First-principles data

Sc5IrPt2In2 [P4/mbm] by DFT-r2SCAN → Sc 3d PDOS per atom integrated over occupied states 1.8, band center ε_3d − E<sub>F</sub> of occupied Sc states -2.41 eV, Ir 5d PDOS per atom integrated over occupied states 8.1, band center ε_5d − E<sub>F</sub> of occupied Ir states -2.99 eV, Pt 5d PDOS per atom integrated over occupied states 9.0, band center ε_5d − E<sub>F</sub> of occupied Pt states -4.01 eV
Ho5CoSb2 [Pnma] by r2SCAN+rVV10 → Sb 5p PDOS per atom integrated over occupied states 3.8, band center ε_5p − E<sub>F</sub> of occupied Sb states -3.17 eV
GaNi<sub>15</sub>Ge<sub>4</sub> [P4/mmm] by DFT-r2SCAN → Ge 4s PDOS per atom integrated over occupied states 1.5, band center ε_4s − E<sub>F</sub> of occupied Ge states -9.79 eV, Ge 4p PDOS per atom integrated over occupied states 3.0, band center ε_4p − E<sub>F</sub> of occupied Ge states -4.98 eV
Ca2Zn4GeSi3 [P-4m2] by DFT-r2SCAN → Si 3p PDOS per atom integrated over occupied states 4.0, band center ε_3p − E<sub>F</sub> of occupied Si states -3.24 eV
UNa<sub>2</sub>O<sub>2</sub>Cl<sub>4</sub> [C2/m] by r2SCAN+rVV10 → U 6d PDOS per atom integrated over occupied states 1.8, U 6d-band center vs. VBM (occupied states) -2.64 eV, U 5f PDOS per atom integrated over occupied states 2.7, U 5f-band center vs. VBM (occupied states) -1.63 eV, O 2p PDOS per atom integrated over occupied states 4.4, O 2p-band center vs. VBM (occupied states) -2.56 eV
Pt<sub>8</sub>PdY<sub>3</sub> [R3m] by DFT-r2SCAN → Y 4d PDOS per atom integrated over occupied states 2.0, band center ε_4d − E<sub>F</sub> of occupied Y states -3.15 eV, Pd 4d PDOS per atom integrated over occupied states 9.4, band center ε_4d − E<sub>F</sub> of occupied Pd states -1.91 eV, Pt 5d PDOS per atom integrated over occupied states 8.9, band center ε_5d − E<sub>F</sub> of occupied Pt states -3.50 eV
MgO [Fm-3m] by DFT-r2SCAN → O 2p PDOS per atom integrated over occupied states 5.5, O 2p-band center vs. VBM (occupied states) -1.83 eV
YbBa<sub>2</sub>SbO<sub>6</sub> [Fm-3m] by DFT-r2SCAN → Sb 5s PDOS per atom integrated over occupied states 0.7, Sb 5s-band center vs. VBM (occupied states) -7.82 eV, Sb 5p PDOS per atom integrated over occupied states 1.1, Sb 5p-band center vs. VBM (occupied states) -4.60 eV, O 2p PDOS per atom integrated over occupied states 5.1, O 2p-band center vs. VBM (occupied states) -2.19 eV
orthorhombic ScLaO<sub>3</sub> [Pnma] by DFT-r2SCAN → O 2p PDOS per atom integrated over occupied states 4.9, O 2p-band center vs. VBM (occupied states) -1.51 eV
Ga<sub>12</sub>ZrSc<sub>3</sub> [P4/mmm] by DFT-r2SCAN → Ga 4p PDOS per atom integrated over occupied states 2.0, band center ε_4p − E<sub>F</sub> of occupied Ga states -3.96 eV
Co<sub>6</sub>Ge<sub>5</sub> [C2/m] by DFT-r2SCAN → Co 3d PDOS per atom integrated over occupied states 8.0, band center ε_3d − E<sub>F</sub> of occupied Co states -2.12 eV, Ge 4s PDOS per atom integrated over occupied states 1.4, band center ε_4s − E<sub>F</sub> of occupied Ge states -9.50 eV, Ge 4p PDOS per atom integrated over occupied states 2.9, band center ε_4p − E<sub>F</sub> of occupied Ge states -4.50 eV
Gd2OS2 [P21/c] by DFT-r2SCAN → Gd 5d PDOS per atom integrated over occupied states 1.6, Gd 5d-band center vs. VBM (occupied states) -3.13 eV, Gd 4f PDOS per atom integrated over occupied states 7.1, Gd 4f-band center vs. VBM (occupied states) -3.80 eV, O 2p PDOS per atom integrated over occupied states 4.8, O 2p-band center vs. VBM (occupied states) -3.01 eV
TaNb3W2Mo6 [Immm] by DFT-r2SCAN → Mo 4d PDOS per atom integrated over occupied states 5.2, band center ε_4d − E<sub>F</sub> of occupied Mo states -2.42 eV
Fe<sub>2</sub>NaK<sub>3</sub>O<sub>8</sub> [P-3m1] by r2SCAN+U → K 3p PDOS per atom integrated over occupied states 6.0, K 3p-band center vs. VBM (occupied states) -11.52 eV, Fe 3d PDOS per atom integrated over occupied states 5.7, Fe 3d-band center vs. VBM (occupied states) -4.88 eV, O 2p PDOS per atom integrated over occupied states 4.8, O 2p-band center vs. VBM (occupied states) -2.24 eV
Ga<sub>4</sub>Au<sub>2</sub>YSr [Amm2] by DFT-r2SCAN → Y 4d PDOS per atom integrated over occupied states 2.1, band center ε_4d − E<sub>F</sub> of occupied Y states -2.71 eV, Au 5d PDOS per atom integrated over occupied states 9.5, band center ε_5d − E<sub>F</sub> of occupied Au states -5.26 eV, Ga 4s PDOS per atom integrated over occupied states 1.2, band center ε_4s − E<sub>F</sub> of occupied Ga states -6.62 eV
PbY2Br2 [R-3m] by r2SCAN+rVV10 → Br 4p PDOS per atom integrated over occupied states 5.4, Br 4p-band center vs. VBM (occupied states) -5.06 eV
Zn<sub>3</sub>AgLa [Cmcm] by DFT-r2SCAN → Zn 3d PDOS per atom integrated over occupied states 10, band center ε_3d − E<sub>F</sub> of occupied Zn states -7.29 eV
CoCu<sub>7</sub>Sr<sub>4</sub>Ba<sub>4</sub>O<sub>24</sub> [Cm] by DFT-r2SCAN → O 2p PDOS per atom integrated over occupied states 5.0, band center ε_2p − E<sub>F</sub> of occupied O states -2.10 eV
BaMgWF7 [P21/c] by r2SCAN+U → Ba 5p PDOS per atom integrated over occupied states 6.0, Ba 5p-band center vs. VBM (occupied states) -11.71 eV, W 5d PDOS per atom integrated over occupied states 3.8, W 5d-band center vs. VBM (occupied states) -2.40 eV, F 2p PDOS per atom integrated over occupied states 5.7, F 2p-band center vs. VBM (occupied states) -4.92 eV
C10H10Br8N2Sn [P-1] by r2SCAN+rVV10 → N 2p PDOS per atom integrated over occupied states 3.5, N 2p-band center vs. VBM (occupied states) -7.39 eV, H 1s PDOS per atom integrated over occupied states 0.6, H 1s-band center vs. VBM (occupied states) -6.43 eV, Sn 5s PDOS per atom integrated over occupied states 1.2, Sn 5s-band center vs. VBM (occupied states) -7.26 eV
MgCa<sub>5</sub>Cl<sub>12</sub> [C2/m] by r2SCAN+rVV10 → Cl 3p PDOS per atom integrated over occupied states 5.7, Cl 3p-band center vs. VBM (occupied states) -1.34 eV
AlIr<sub>5</sub>Ti<sub>2</sub>B<sub>2</sub> [P4/mbm] by DFT-r2SCAN → B 2p PDOS per atom integrated over occupied states 2.6, band center ε_2p − E<sub>F</sub> of occupied B states -6.12 eV
Zr2Ir12Si7 [P-3] by DFT-r2SCAN → Zr 4d PDOS per atom integrated over occupied states 2.9, band center ε_4d − E<sub>F</sub> of occupied Zr states -3.19 eV, Ir 5d PDOS per atom integrated over occupied states 8.1, band center ε_5d − E<sub>F</sub> of occupied Ir states -3.83 eV, Si 3p PDOS per atom integrated over occupied states 2.8, band center ε_3p − E<sub>F</sub> of occupied Si states -5.32 eV
ZnCuMgY [F-43m] by DFT-r2SCAN → Y 4d PDOS per atom integrated over occupied states 3.0, band center ε_4d − E<sub>F</sub> of occupied Y states -1.74 eV, Cu 3d PDOS per atom integrated over occupied states 9.8, band center ε_3d − E<sub>F</sub> of occupied Cu states -2.82 eV, Zn 3d PDOS per atom integrated over occupied states 9.9, band center ε_3d − E<sub>F</sub> of occupied Zn states -7.28 eV